Crystal & Symmetry & Theory & Elastic constant (C11) [GPa] & Elastic constant (C12) [GPa] & Elastic constant (C13) [GPa] & Elastic constant (C33) [GPa] & Elastic constant (C44) [GPa] & Elastic constant (C66) [GPa] \\
\hline
SrPtAl2Ge & I4mm & r2SCAN & 148 & 43.1 & 64.3 & 145 & 53.9 & 54.3 \\